With r2SCAN, we obtain for Y3RhB7 (space group Cmcm) a formation energy from the elements of -0.65 eV atom⁻¹.
Calculations on RaPb3O4 (space group P-62c) with r2SCAN yield a valence-band hole effective mass within the ab plane of 1.1 m0 and a m_h* along c of 2.2 m0.
With r2SCAN, we obtain for Y2NiPt3In2 (space group P3m1) an average Bader volume of Y of 14.6 Å³, an average Bader volume of Ni of 16.0 Å³, an average Bader volume of Pt of 24.6 Å³ and an average Bader volume of In of 18.9 Å³.
With r2SCAN, we obtain for ScNb2Pt9 (space group P4/mmm) a DOS(E_F) (with SOC) of 0.67 per eV per atom and a cohesive energy E_c including the spin-orbit interaction of 6.03 eV atom⁻¹.
With r2SCAN, we obtain for Sr2NiPdGa4 (space group Amm2) a bandwidth of hyperbolic dispersion of 0.00 eV and an average interband ε₂ between 800 and 2500 nm of 39.
Calculations on AgBi2Se3F (space group P21/m) with r2SCAN yield an elastic stiffness C46 of -2.9 GPa.
With r2SCAN, we obtain for AuGaGe (space group F-43m) a lightness (L*) of 87, an a* (CIELAB colour) of -4, a b* of -2 and a C* value in CIELAB color space of 4.
With r2SCAN+rVV10, we obtain for Rb2HfSe3 (space group Cmcm) a Rb 4p PDOS per atom integrated over occupied states of 6.0, a mean energy of the filled rubidium 4p states measured from the valence band edge of -10.80 eV, a Hf 5d PDOS per atom integrated over occupied states of 2.7, a Se 4p PDOS per atom integrated over occupied states of 4.9 and a mean energy of the filled selenium 4p states measured from the valence band edge of -1.76 eV.
With r2SCAN, we obtain for MgNi3B2 (space group P6422) a shear elastic modulus of 97.1 GPa, a Young modulus of 252 GPa, a Poisson's ratio ν of 0.30, a density of 6.26 g/cc, an inverse volume compressibility of 208 GPa and a universal anisotropy index A^U of 0.68.
With r2SCAN, we obtain for La3CuGa10 (space group Pmmm) a real part of the relative permittivity at 633 nm of -0.16 and a dielectric loss factor ε″ at 633 nm wavelength of 26.
With r2SCAN+U, we obtain for CoMnSc2O6 (space group P21/c) a local magnetic moment on Co of 2.54 μB and a local magnetic moment on Mn of 2.67 μB.
Calculations on IrGaAl (space group Pnma) with r2SCAN yield a plasma frequency of 4.64 eV, a Fermi velocity v_F (rms) of 8.68 ×10⁵ m/s, a ρ_0 × λ of 20.0 ×10⁻¹⁶ Ω m², a lowest plasma frequency ω_p of 2.85 eV, a maximum Drude plasma frequency of 6.73 eV and a ρλ along the most favorable axis of 9.62 ×10⁻¹⁶ Ω m².
Calculations on KTi2Se4 (space group P2/m) with r2SCAN+rVV10 yield an average volume per atom of 25.9 A^3/atom.
Calculations on NbMo2Fe9 (space group R-3m) with r2SCAN yield a plasma frequency of 2.75 eV, a Fermi velocity v_F (rms) of 2.16 ×10⁵ m/s, a ρ_0 × λ of 15.4 ×10⁻¹⁶ Ω m², a lowest plasma frequency ω_p of 2.73 eV, a maximum Drude plasma frequency of 2.76 eV and a ρλ along the most favorable axis of 15.3 ×10⁻¹⁶ Ω m².
With r2SCAN+U+rVV10, we obtain for Tl3TiCl6 (space group P21/c) an average volume per atom of 28.4 A^3/atom.
Calculations on CsTl2BrF2 (space group P21/m) with r2SCAN+rVV10 yield a size of the Br NMR quadrupolar coupling C_Q of 32.2 MHz, a highest pure quadrupole resonance frequency of bromine of 17.5 MHz, an electric field gradient V_zz at F of 3.86 ×10²¹ V/m² and an electric field gradient asymmetry η at the fluorine nucleus of 0.79.
Calculations on K2Sc2HfSe6 (space group C2/m) with r2SCAN+rVV10 yield an energy above the convex hull of 0.0 meV per atom, an E_coh of 4.83 eV atom⁻¹, a density of 4.53 g/cc and a spin-orbit-corrected formation energy per atom of -1.810 eV atom⁻¹.
With r2SCAN, we obtain for calcium iridate (space group P6322) an elastic stiffness C11 of 141 GPa, an elastic stiffness C12 of 90.3 GPa, an elastic stiffness C13 of 80.1 GPa, an elastic stiffness C33 of 292 GPa and an elastic stiffness C44 of 57.8 GPa.
With r2SCAN, we obtain for Sr3Ir4Zn2 (space group C2/m) an unscreened Drude plasma energy of 2.23 eV, a lowest bare plasma energy over all polarisations of 1.52 eV, an energy of the lowest plasmon mode of 11.25 eV, a solar absorptivity of the opaque material of 53 %, a light transmittance τ_v of a 10 nm layer of 29 % and a bandwidth of hyperbolic dispersion of 0.00 eV.
Calculations on V4AuGa (space group Cmmm) with r2SCAN yield an orbital-resolved DOS at E_F for V 3d (eV⁻¹ per V atom) of 1.16, an orbital-resolved DOS at E_F for Au 5d (eV⁻¹ per Au atom) of 0.18, an orbital-resolved DOS at E_F for Ga 4s (eV⁻¹ per Ga atom) of 0.018 and an orbital-resolved DOS at E_F for Ga 4p (eV⁻¹ per Ga atom) of 0.23.
Calculations on AgZn6Ga2 (space group Immm) with r2SCAN yield an average Bader volume of Ag of 19.1 Å³, an average Bader volume of Zn of 15.4 Å³ and an average Bader volume of Ga of 17.9 Å³.
With r2SCAN, we obtain for the 99Ru Mössbauer spectrum of Cd2RuF8 (space group C2/m) a Ru isomer shift δ (vs. Ru metal) of -0.34 mm/s, a Ru quadrupole interaction eQV_zz of 1.86 mm/s, an electric field gradient V_zz at Ru of 24.1 ×10²¹ V/m² and an electric field gradient asymmetry η at the ruthenium nucleus of 0.31.
In experiments on Ag2O (Pn-3m), the band gap is 1.4 eV (direct, approximate). Calculations on argentous oxide (space group Cmcm) with r2SCAN yield a calculated electronic band gap of 0.27 eV.
Calculations on C6H8BaN6O8 (space group P-1) with r2SCAN+rVV10 yield an average Bader volume of Ba of 23.9 Å³, an average Bader volume of C of 3.9 Å³, an average Bader volume of O of 16.6 Å³, an average Bader volume of N of 13.3 Å³ and an average Bader volume of H of 2.1 Å³.
Calculations on B2 thorium monoselenide with r2SCAN yield an orbital-resolved DOS at E_F for Th 6d (eV⁻¹ per Th atom) of 0.45, an orbital-resolved DOS at E_F for Th 5f (eV⁻¹ per Th atom) of 0.27 and an orbital-resolved DOS at E_F for Se 4p (eV⁻¹ per Se atom) of 0.015.
With r2SCAN+rVV10, we obtain for K2PmSmS4 (space group P2/m) a shortest Sm–S distance of 2.82 Å, a shortest Pm–S distance of 2.83 Å and a shortest K–S distance of 3.18 Å.
Calculations on SrNiCoF6 (space group P-31c) with r2SCAN+U yield a Curie point T_c of 2.6 K, a mean-field ordering temperature of 7.2 K, a Θ_CW of 6.6 K and a spin-wave bandwidth of 3.1 meV.
Calculations on 121Sb Mössbauer spectroscopy of Ba2PuSbO6 (space group C2/m) with r2SCAN yield a Sb IS vs. InSb of 7.84 mm/s, a Sb quadrupole interaction eQV_zz of 0.64 mm/s, an electric field gradient V_zz at Sb of -1.46 ×10²¹ V/m² and an electric field gradient asymmetry η at the antimony nucleus of 0.24.
With r2SCAN+rVV10, we obtain for Sb3O4F (space group Cc) an average partial charge on antimony by Bader partitioning of 1.99 e, an average partial charge on oxygen by Bader partitioning of -1.29 e and an average partial charge on fluorine by Bader partitioning of -0.80 e.
Calculations on LiWMoO3(PO4)2 (space group Cm) with r2SCAN+U yield a spacing between the uppermost valence band and the next one of like spin of 0.92 eV.
With r2SCAN+rVV10, we obtain for phenanthrene (C14H10) an elastic stiffness C44 of 5.2 GPa, an elastic stiffness C55 of 4.8 GPa, an elastic stiffness C66 of 6.0 GPa, an elastic stiffness C15 of -0.3 GPa, an elastic stiffness C25 of -0.5 GPa and an elastic stiffness C35 of 3.0 GPa.
With r2SCAN+rVV10, we obtain for Rb4SrU3S12 (space group Im-3m) a Rb 4p PDOS per atom integrated over occupied states of 6.0, a mean energy of the filled rubidium 4p states measured from the valence band edge of -10.25 eV, a U 6d PDOS per atom integrated over occupied states of 3.0, a U 5f PDOS per atom integrated over occupied states of 2.8, a mean energy of the filled uranium 5f states measured from the valence band edge of -1.61 eV and a S 3p PDOS per atom integrated over occupied states of 4.5.